With harmonic transition-state theory on RPBE//rev-vdW-DF2, we obtain for the reaction Ir(CH2CHCHCH2)(Cp)* → Ir(CH2CHCHCH2)* + (Cp)* on Ir(111) precovered with 7.4 O per nm² (supercell area of 1.61 nm²) (remark: DFT didn't follow the whole path; may be too fast, as any rise to the separated fragments isn't counted; the reactant is unbound in this method, so this means little) a log10(k_f/s⁻¹) at 200 °C of -3.1, a log10(k_f/s⁻¹) at 300 °C of -0.2 and a log10(k_f/s⁻¹) at 400 °C of 1.9. With harmonic transition-state theory on RPBE//rev-vdW-DF2, we obtain for the reaction Rh(CH2CHCHCH2)(Cp)* → Rh(CH2CHCHCH)(Cp)* + H* on Rh(111) precovered with 5.7 NH per nm² (supercell area of 1.57 nm²) (remark: an adsorbate's ring lies on the surface, and has nearly left its metal; an adsorbed state may be short-lived; may be too fast, as any rise to the separated fragments isn't counted; the reactant is unbound in this method, so this means little) a log10(k_f/s⁻¹) at 200 °C of 3.1, a log10(k_f/s⁻¹) at 300 °C of 4.8 and a log10(k_f/s⁻¹) at 400 °C of 6.0. Calculations on the reaction MoH2Cp2* → MoH2(Cp)* + (Cp)* on Mo(321) with harmonic transition-state theory on optB88-vdW//rev-vdW-DF2 (remark: the same calculation in rev-vdW-DF2 missed its lab check on barriers; an adsorbate's ring lies on the surface, and has nearly left its metal; the saddle has no imaginary mode on a rigid slab; it probably has a faster way to split) yield a log10(k_f/s⁻¹) at 200 °C of 12.8, a log10(k_f/s⁻¹) at 300 °C of 12.8 and a log10(k_f/s⁻¹) at 400 °C of 12.7. With harmonic transition-state theory on r2SCAN+rVV10//rev-vdW-DF2, we obtain for the reaction Ru(C2H5)Cp(CO)2* → Ru(CH3CH)Cp(CO)2* + H* on Ru(0001) precovered with 10.1 O per nm² (supercell area of 1.59 nm²) (remark: the same calculation in rev-vdW-DF2 missed its lab check on clean surfaces' barriers; the barrier may be too high, as the path starts above the reactants' lowest state; may be too fast, as any rise to the separated fragments isn't counted) a log10(k_f/s⁻¹) at 200 °C of 0.2, a log10(k_f/s⁻¹) at 300 °C of 2.4 and a log10(k_f/s⁻¹) at 400 °C of 3.9.